First-principles data

formula & symmetry & theory & formation enthalpy [eV atom⁻¹] \\
\hline
NaSc(SO4)2 & P3 & r2SCAN+rVV10 & -2.17 \\